DFT results

Formula  Symmetry  Method  Result
barium lead iodide (BaPbI₄)  C2/m  DFT-HSE06  calculated minimum vertical gap between the valence and conduction bands 3.55 eV; calculated electronic band gap E_g with SOC included 2.76 eV; calculated minimum direct band gap with spin-orbit coupling 2.85 eV
barium zirconium osmium oxide (Ba₄ZrOs₃O₁₂)  R3̄m  DFT-HSE06  calculated minimum vertical gap between the valence and conduction bands 1.36 eV